DFT results

* In₂Ga₂Al₂Sb₅As in Pm: PET-OMat-S+D3(BJ) (machine-learned potential) G_VRH 25.10 GPa, Hill-averaged Young's modulus 64.33 GPa, maximum zone-centre vibrational frequency of the computational cell 320.0 cm⁻¹, ΔH_mix relative to InGaAlAs₃ (Pm) and InGaAlSb₃ (Pm) 16.54 meV atom⁻¹, Poisson's ratio from the Hill-averaged bulk and shear moduli 0.282, theoretical Vickers hardness (H_v, empirical model) 3.789 GPa
* ordered PbSe₀.₅S₀.₅ in P4/mmm: DFT-PBE G_VRH 27.89 GPa, Hill-averaged Young's modulus 70.38 GPa, ΔH_mix relative to PbS (Fm3̄m) and PbSe (Fm3̄m) 12.82 meV atom⁻¹, Poisson's ratio from the Hill-averaged bulk and shear moduli 0.262, aggregate compressional wave velocity V_P 3.370 km s⁻¹, transverse elastic wave velocity in the polycrystal 1.915 km s⁻¹